Calculated properties

Task: estimate the PBEsol result for the (10-10) surface plane of MnFeTe$_2$ (space group P-3m1) (film thickness 10.6 Å).
Answer: largest spin moment on one atom 3.506 μB

Q: What does PW91 give for CrFeO$_3$ (space group R-3)?
A: The largest spin moment on one atom is 3.825 μB.

Task: estimate the PBE result for a neutral Fe antisite on the La site in La$_2$FeAlO$_6$ (space group R-3) (40 atoms/cell) (remark: not the ground state).
Answer: largest spin moment on one atom 3.804 μB

Q: What does PW91 give for the (100) surface plane of EuPd$_2$Si$_2$ (space group I4/mmm) (film thickness 4.2 Å)?
A: The largest spin moment on one atom is 7.063 μB.

Task: estimate the RPBE result for Cs$_2$AgTiF$_6$ (space group Fm-3m).
Answer: largest spin moment on one atom 0.905 μB

Q: What does r²SCAN give for a neutral Mg monovacancy in ordered Mg$_{0.5}$Zn$_{0.5}$O (space group C2/m) (48 atoms/cell)?
A: The largest spin moment on one atom is 0.135 μB.

Q: What does PBE give for MgNiF$_4$ (space group Cmmm)?
A: The largest spin moment on one atom is 1.705 μB.

Task: estimate the optB88-vdW result for a Fe-on-Mo substitution (next to 6 Te) in ordered MoSe$_{0.5}$Te$_{1.5}$ (space group P3m1) (-2.25% (0001) epitaxial strain, dopant fraction 1/8).
Answer: largest spin moment on one atom 1.896 μB

Task: estimate the optB88-vdW result for a neutral N monovacancy (site 8 of 8) in ordered Ge$_{0.5}$Si$_{2.5}$N$_4$ (space group Pm) (28 atoms/cell) (remark: doubtful).
Answer: largest spin moment on one atom 0.099 μB

Q: What does HSE06 give for the (100) surface of MnSeO3 (space group Pnma) (6.0 Å film) (remark: not the ground state)?
A: The largest spin moment on one atom is 4.574 μB.

Task: estimate the PBEsol result for Ba$_2$CoCuO$_6$ (space group P-3m1).
Answer: largest spin moment on one atom 0.735 μB

Task: estimate the r²SCAN result for a N-on-O substitution (site 3 of 6) in TaVO$_5$ (space group Pmm2) (doped with 10% nitrogen) (remark: doubtful).
Answer: largest spin moment on one atom 0.712 μB